rev-vdW-DF2 gives the step in which adsorbed C2H4 and adsorbed O react to give adsorbed CH2CH and adsorbed OH on Ir(100) (remark: not checked against measurements) a reaction energy (each species adsorbed separately) of -0.43 eV.